At the DFT-PBEsol level, vanadium incorporated on the W sublattice in a sheet of tungsten disulphide (8.33% V doping) (remark: doubtful: the moment doesn't fit the electron count, so bands are partly filled on this k-mesh) shows a net spin magnetic moment per cell of 0.537 Bohr magnetons and a maximum local spin moment of 0.137 Bohr magnetons.
At the DFT-r2SCAN level, the neutral point defect V_Cd (site 4 of 4) in ordered CdS0.875Se0.125 (Cmmm) (cell size N_atoms = 32) (remark: doubtful: the moment doesn't fit the electron count, so bands are partly filled on this k-mesh) shows a net spin magnetic moment per cell of 1.674 Bohr magnetons and a maximum local spin moment of 0.141 Bohr magnetons.
At the DFT-r2SCAN level, the point defect W_Nb in Ca2BiNbO6 (Amm2) (1 out of 4) shows a net spin magnetic moment per cell of 1 Bohr magnetons.
At the DFT-PBE level, the neutral point defect v_V in Mg2BiVO6 (Pnma) (cell size N_atoms = 40) shows a net spin magnetic moment per cell of 1.002 Bohr magnetons and a maximum local spin moment of 0.422 Bohr magnetons.
According to DFT-PBEsol, Te substituting for Cl in CaCl2 (Fm-3m) (1 in 32) has a net spin magnetic moment per cell of 0.996 Bohr magnetons and a maximum local spin moment of 0.362 Bohr magnetons.
According to DFT-PBEsol, the point defect N_O (site 2 of 4) in monoclinic rubidium tantalate (8.33% N doping) has a net spin magnetic moment per cell of 1 Bohr magnetons and a maximum local spin moment of 0.474 Bohr magnetons.
According to DFT (LDA), the point defect As_Si (next to 3 Ge and 1 Si) in GeSi2 (P3m1) (1 out of 16) (remark: doubtful) has a net spin magnetic moment per cell of 0.000 Bohr magnetons and a maximum local spin moment of 0.000 Bohr magnetons.
At the DFT-PBEsol level, the neutral point defect V_Si in GeSiN2O (Cm) (-2.25% biaxial strain in the (100) plane of the ordered structure, 30-atom supercell) shows a net spin magnetic moment per cell of 4.001 Bohr magnetons.
According to DFT-PBEsol, the neutral point defect Cd_Ge in Cd2GeSiO6 (R3) (cell size N_atoms = 40) has a net spin magnetic moment per cell of 2 Bohr magnetons and a maximum local spin moment of 0.214 Bohr magnetons.
At the PBE+D3(BJ) level, Fe substituting for Mo (site 3 of 4) in Mo4S5Se3 (P3m1) (1 in 12) shows a net spin magnetic moment per cell of 1.998 Bohr magnetons and a maximum local spin moment of 1.260 Bohr magnetons.
According to DFT-PBEsol, the neutral point defect V_Hf in ordered Hf0.5Zr0.5Se2 (I-4m2) (cell size N_atoms = 30) (remark: doubtful) has a net spin magnetic moment per cell of 0.187 Bohr magnetons and a maximum local spin moment of 0.017 Bohr magnetons.
According to DFT (LDA), the point defect As_S (site 3 of 7) in ordered SnS1.75Se0.25 (P3m1) (1 out of 21) has a net spin magnetic moment per cell of 1 Bohr magnetons and a maximum local spin moment of 0.485 Bohr magnetons.
At the DFT-PBE level, the neutral point defect Zn_Se in 2H-zinc(II) selenide (cell size N_atoms = 36) (remark: doubtful) shows a net spin magnetic moment per cell of 0.477 Bohr magnetons and a maximum local spin moment of 0.088 Bohr magnetons.
At the DFT-PBEsol level, the neutral point defect V_Ge (next to 4 Ge) in ordered Si0.125Ge0.875 (P-43m) (cell size N_atoms = 32) (remark: doubtful: the moment doesn't fit the electron count, so bands are partly filled on this k-mesh) shows a net spin magnetic moment per cell of 0.804 Bohr magnetons and a maximum local spin moment of 0.025 Bohr magnetons.
At the DFT-PBE level, the neutral point defect V_F (site 1 of 3) in alpha-calcium pentafluoroaluminate (cell size N_atoms = 28) shows a net spin magnetic moment per cell of 1 Bohr magnetons and a maximum local spin moment of 0.057 Bohr magnetons.
According to PBE+D3(BJ), the point defect Bi_Se in InGaSeTe (P-6m2) (25% Bi doping) (remark: doubtful) has a net spin magnetic moment per cell of 0.184 Bohr magnetons and a maximum local spin moment of 0.056 Bohr magnetons.
According to DFT-PBEsol, Si substituting for P in AlP (I-4m2) (under -0.8% of biaxial strain in the (001) plane, 1 in 27) (remark: doubtful: the moment doesn't fit the electron count, so bands are partly filled on this k-mesh) has a net spin magnetic moment per cell of 0.500 Bohr magnetons and a maximum local spin moment of 0.068 Bohr magnetons.
According to DFT-PBEsol, Nb substituting for Ti (site 3 of 3) in ZrTi3O8 (Pm) (1 in 6) (remark: doubtful) has a net spin magnetic moment per cell of 0.333 Bohr magnetons and a maximum local spin moment of 0.063 Bohr magnetons.
According to DFT-PBEsol, Se substituting for Cl in Na2HCl (R-3m) (under -0.8% of biaxial strain in the (0001) plane ({111} on the underlying cubic axes), 1 in 7) has a net spin magnetic moment per cell of 0.999 Bohr magnetons and a maximum local spin moment of 0.453 Bohr magnetons.
According to DFT-r2SCAN, the point defect Cd_Ga in GaAlB2N4 (P3m1) (1 out of 4) (remark: doubtful) has a net spin magnetic moment per cell of 1 Bohr magnetons and a maximum local spin moment of 0.120 Bohr magnetons.
At the DFT-r2SCAN level, the neutral point defect V_O (next to 2 Si and 1 Ti) in TiGeSi2O8 (Immm) (cell size N_atoms = 36) (remark: doubtful: the moment doesn't fit the electron count, so bands are partly filled on this k-mesh) shows a net spin magnetic moment per cell of 0.656 Bohr magnetons and a maximum local spin moment of 0.572 Bohr magnetons.
At the optB88-vdW level, the point defect Sb_S (next to 3 Sn) in HfSn3S8 (R-3m) (1 out of 32) shows a net spin magnetic moment per cell of 1 Bohr magnetons and a maximum local spin moment of 0.303 Bohr magnetons.
At the mBJ level, the neutral point defect V_N (next to 4 Si) in ordered Sn0.5Si2.5N4 (R-3m) (cell size N_atoms = 28) shows a net spin magnetic moment per cell of 1 Bohr magnetons and a maximum local spin moment of 0.251 Bohr magnetons.
At the DFT-PBEsol level, the neutral point defect v_V (site 2 of 2) in YInV2O8 (I-4) (cell size N_atoms = 24) shows a net spin magnetic moment per cell of 4.999 Bohr magnetons and a maximum local spin moment of 0.785 Bohr magnetons.
According to DFT-PBEsol, the neutral point defect V_Ge in MgGa2GeN4 (I-4) (cell size N_atoms = 40) has a net spin magnetic moment per cell of 4 Bohr magnetons and a maximum local spin moment of 0.559 Bohr magnetons.
According to DFT (LDA), the point defect Ge_Ga (site 1 of 2) in AlInGa2S6 (R3) (1 out of 6) (remark: doubtful) has a net spin magnetic moment per cell of 0.000 Bohr magnetons and a maximum local spin moment of 0.000 Bohr magnetons.
At the DFT-PBEsol level, the point defect Si_N (site 6 of 6) in InAl5N6 (P3m1) (1 out of 24) (remark: doubtful) shows a net spin magnetic moment per cell of 0.125 Bohr magnetons and a maximum local spin moment of 0.020 Bohr magnetons.
According to PBE+D3(BJ), the point defect P_S (site 3 of 4) in ordered Hf0.5Zr0.5S2 (P-3m1) (1 out of 24) (remark: doubtful) has a net spin magnetic moment per cell of 0.113 Bohr magnetons and a maximum local spin moment of 0.018 Bohr magnetons.
At the DFT-PBE level, the point defect Bi_Te (next to 3 W) in WMoSe2Te2 (P3m1) (1 out of 8) (remark: doubtful) shows a net spin magnetic moment per cell of 0.323 Bohr magnetons and a maximum local spin moment of 0.059 Bohr magnetons.
According to r2SCAN+rVV10, the neutral point defect Li_V in Li2VAlO4 (Pmmn) (cell size N_atoms = 32) has a net spin magnetic moment per cell of 4 Bohr magnetons and a maximum local spin moment of 1.112 Bohr magnetons.
At the HSEsol level, the point defect Ge_Al in In2AlP2As (P3m1) (1 out of 4) (remark: doubtful) shows a net spin magnetic moment per cell of 0.000 Bohr magnetons and a maximum local spin moment of 0.000 Bohr magnetons.
At the PBE+D3(BJ) level, the neutral point defect Ge_As in a sheet of GeAsSe (cell size N_atoms = 24) shows a net spin magnetic moment per cell of 1 Bohr magnetons and a maximum local spin moment of 0.425 Bohr magnetons.